1. tetragonal Ag2GeMoN4 (I-4): DFT (PBEsol) B_0 139 GPa